Simulation summary

ScGe (scandium monogermanide) (space group Cmcm) (+3% shear, axes [001] and [100]) was studied in DFT-PBEsol, where its min. optical phonon freq. at Γ (imag. as negative) equals 113.5 cm^-1.